Simulation summary

Compound & Space group & Case & measured & Functional & Remark & Result \\
\hline
Sn5SiC4 & R3m, No. 160 & pressurized to 2 GPa & - & r2SCAN+rVV10 & - & unit-cell parameter a 3.097 Å; c 60.24 Å; density ρ 6.666 g/cm3; average nearest-neighbor distance 2.197 Å; minimum first-shell distance around C 1.502 Å; longest C–neighbour distance in the first coordination sphere 1.867 Å \\
InSbTe3 & Cmc2_1, No. 36 & - & - & SevenNet-l3i5+D3(BJ) (machine-learned potential) & - & heat of formation -0.2 eV atom⁻¹ \\
PtCo4Rh3 & Pmm2, No. 25 & - & - & SevenNet-0 (machine-learned potential) & without LO-TO splitting & highest optical phonon frequency at Γ 244 cm-1 \\
C4H7I2NS2 & Cc & - & - & rVV10 & doubtful & harmonic mean of the directional hole effective masses 3.806 m_e \\
SrCaPd2In4Si2 & C2 & - & - & PET-OMAD-S (machine-learned potential) & without LO-TO splitting & highest optical phonon frequency at Γ 328 cm-1 \\
A-type Gd2O3 & - & +3.6% shear deformation between [11-20] and [1-100] & - & PET-OMat-S (machine-learned potential) & - & strain-induced change in total energy 2.516 meV per atom; shearing stress 1.603 GPa \\
InY4S3 & I4/mmm, No. 139 & - & - & WC & - & DOS within ~0.2 eV of EF 0.285 states/eV per atom \\
CaIrO3-type MgSiO3 & - & under uniaxial strain of +2.4% in the [100] direction, other dimensions fixed & - & r2SCAN & - & strain-induced change in total energy 8.312 meV per atom; σ_uniaxial (tensile > 0) 13.93 GPa \\
CuFe4Ta5 & P4/mmm, No. 123 & - & - & r2SCAN & - & magnetic moment per atom 0.4 Bohr magnetons per atom \\
Co3CuAg4 & P4/mmm & - & - & SevenNet-0 (machine-learned potential) & - & elastic stiffness c44 33.32 GPa; Poisson's ratio (Voigt–Reuss–Hill average) 0.367; polycrystalline longitudinal elastic wave velocity vl 3.992 km/s; transverse sound velocity vt of the polycrystalline aggregate 1.829 km/s; θD^el 250.8 K \\
Cu3AsS4 & P-43m, No. 215 & -1% (111) biaxial strain & unstrained Cu3AsS4 (enargite, Pmn21): density 4.45 g/cm³ (natural mineral) & r2SCAN & - & unit-cell parameter a 5.237 Å; density ρ 4.554 g/cm3; average nearest-neighbor distance 2.262 Å; minimum first-shell distance around S 2.258 Å; longest S–neighbour distance in the first coordination sphere 2.305 Å; lattice strain perpendicular to the (111) planes 0.756 % \\
Pd2BaSb2 & I4/mmm, No. 139 & +1.2% [100] uniaxial strain & - & HSEsol & - & computed band gap 0.0 eV \\